Computed values

Crystal; Space group; Functional; Valence-band spin splitting Δ_v [meV]; Valence-band spin-splitting constant [eV Å]; Energy separation of the spin-split conduction bands [meV]; Spin-splitting coefficient α for conduction electrons [eV Å]
K3Cd2ZnF9; P-3m1, No. 164; r²SCAN with spin–orbit coupling; 0.00; 0.00; 0.00; 0.00
Rb2ZrTe3; P2_1/c, No. 14; r²SCAN with spin–orbit coupling; 0.00; 0.00; 0.00; 0.00
CsLaMo2O8; P-3m1; r²SCAN with spin–orbit coupling; 0.00; 0.00; 0.00; 0.00
CsSeS; P-1, No. 2; r²SCAN with spin–orbit coupling; 0.00; 0.00; 0.00; 0.00